Computed values

Crystal	Symmetry	Method	Remark	Maximum zone-center phonon frequency (no LO-TO splitting) [cm⁻¹]
L12 MnNi3	Pm-3m	r²SCAN	without LO-TO splitting	298
half-Heusler ScPdSb	F-43m	r²SCAN	without LO-TO splitting	213
orthorhombic FeGeOTe	P212121, No. 19	r²SCAN	has imaginary modes; without LO-TO splitting	610
monoclinic Mg3Nb2O8	C2/m, No. 12	r²SCAN	without LO-TO splitting	853
monoclinic TiC2N6H12F6	C2/m, No. 12	r2SCAN+rVV10	without LO-TO splitting	3561
hexagonal Li3As	P63/mmc, No. 194	r²SCAN	without LO-TO splitting	471
triclinic Na3Th(PO4)(P2O7)	P-1, No. 2	r²SCAN	without LO-TO splitting	1200
orthorhombic Ca(NH3)2(BH4)2	Pbcn, No. 60	r2SCAN+rVV10	without LO-TO splitting	3542
trigonal LaInTeO6	P-31c, No. 163	r²SCAN	without LO-TO splitting	709
rhombohedral Nb3AsP6O24	R3, No. 146	r²SCAN	without LO-TO splitting	1248
orthorhombic CdSbS2Cl	Pnma, No. 62	r²SCAN	without LO-TO splitting	334
tetragonal Zr3SnO8	I-42m, No. 121	r²SCAN	without LO-TO splitting	717
cubic MgNbOsAl	F-43m, No. 216	r²SCAN	without LO-TO splitting	368
B-type Pm2O3	-	r²SCAN	without LO-TO splitting	579
monoclinic AgB4O6F	C2, No. 5	r²SCAN	without LO-TO splitting	1479
AgCuF4	P21/c	PBEsol+U	without LO-TO splitting	507
monoclinic V(CO3)2	P21/c, No. 14	r2SCAN+U	without LO-TO splitting	1584
trigonal Cu2ScGaO4	P-3m1, No. 164	r²SCAN	without LO-TO splitting	752
triclinic Pb(AsF6)F	P-1, No. 2	r2SCAN+rVV10	without LO-TO splitting	696
tetragonal FeTiWO6	P42nm, No. 102	r2SCAN+U	has imaginary modes; without LO-TO splitting	879
trigonal HfP2O6F2	P-3m1, No. 164	r2SCAN+rVV10	without LO-TO splitting	1165
rhombohedral Na4LiCe3Se8	R-3m, No. 166	r2SCAN+rVV10	without LO-TO splitting	222
orthorhombic Ba2GdInSe5	Cmc21, No. 36	r2SCAN+rVV10	without LO-TO splitting	248
orthorhombic V3GaC	Cmcm, No. 63	r²SCAN	without LO-TO splitting	699
monoclinic Na2Ti4O9	C2/m, No. 12	r²SCAN	has imaginary modes; without LO-TO splitting	942
A15 Ti3Ir	-	r²SCAN	without LO-TO splitting	324
tetragonal Nb4CoP	P4/mcc, No. 124	r²SCAN	without LO-TO splitting	349
MgAlO(AsO4)	C2/c	r²SCAN	has imaginary modes; without LO-TO splitting	914
tetragonal Ag3Ni2F7	I4/mmm, No. 139	r2SCAN+U	without LO-TO splitting	510
orthorhombic ZnWO3F2	Cmcm, No. 63	r²SCAN	has imaginary modes; without LO-TO splitting	1016
tetragonal TbBi2O4Br	P4/mmm, No. 123	r²SCAN	without LO-TO splitting	543
hexagonal NaGaSiO4	P63, No. 173	r²SCAN	without LO-TO splitting	1030